DFT results

* WMoTe4 [Cm]: r2SCAN (remark: doubtful) CBM effective mass 0.46 mₑ
* HfTiV2O8 [Immm]: PBE theoretical bandgap energy 0.00 eV
* rhombohedral Bi2SeTe2 [R-3m], 2D form, thickness 1 layer: PBE+D3(BJ) average nearest-neighbor distance 3.049 Å, height difference Δz between the highest and lowest atoms 7.278 Å, cell parameter a 4.265 Å
* tetragonal As2CaPd2(100) [I4/mmm], 4.4 Å thick layer: revPBE (remark: doubtful) electronic density of states near the Fermi level (within about 0.2 eV) 0.474 states/eV per atom